First-principles data

theta-Al2O3, Mg–Mg complex (Mg(Al)–Mg(Al)), charge 0, spin 1, on the Al site with 6 O at a mean 1.93 Å and the Al site with 6 O at a mean 1.93 Å, about Ci symmetry, nucleus: O with 2 Al at 1.82 to 1.96 Å and 1 Mg at 2.13 Å, with the most spin, mean of 2 alike by DFT-HSE06 → ¹⁷O hyperfine coupling (A_xx + A_yy + A_zz)/3 -25.5 MHz, ¹⁷O anisotropic hfi parameter (A∥ − a)/2 -60.8 MHz, ¹⁷O C_Q -13.8 MHz, quadrupole asymmetry parameter 0.33, spin-up minus spin-down electron count in the atom's Voronoi cell 0.804 electrons, s-projected spin magnetization within the atom's PAW sphere 0.012 electrons
monoclinic HfO2 (space group P21/c, no. 14), C–Mg complex (C(O)–Mg(Hf)), charge 0, spin 1, on the O site with 3 Hf at a mean 2.08 Å, about C1 symmetry, nucleus: O with 1 C at 1.33 Å, 1 Mg at 2.15 Å and 2 Hf at 2.18 to 2.73 Å, 1.33 Å from the atom with the most spin by r2SCAN on HSE06 geometries (remark: the ground state is unsure; in a test radical the isotropic part was over 25% off the all-electron value) → ¹⁷O hyperfine coupling (A_xx + A_yy + A_zz)/3 -25.1 MHz, ¹⁷O anisotropic hfi parameter (A∥ − a)/2 11.9 MHz
monoclinic ZrO2 (space group P21/c, no. 14), Rh dopant on a Zr site, charge +1, spin 1, about C1 symmetry, nucleus: O with 1 Rh at 2.08 Å and 3 Zr at 2.18 to 2.32 Å, 2.08 Å from the atom with the most spin by r2SCAN on HSE06 geometries (remark: in a test radical the isotropic part was over 25% off the all-electron value) → ¹⁷O hyperfine coupling (A_xx + A_yy + A_zz)/3 -2.91 MHz, ¹⁷O anisotropic hfi parameter (A∥ − a)/2 -2.75 MHz